{"formula": "Al5Cr2V5O18(110) surface", "sg": "P-1", "xc": "r²SCAN", "surface energy [J/m²]": 1.6}
{"formula": "NbCu2Au15In2(011) surface", "sg": "C2/m", "xc": "r²SCAN", "surface energy [J/m²]": 0.9}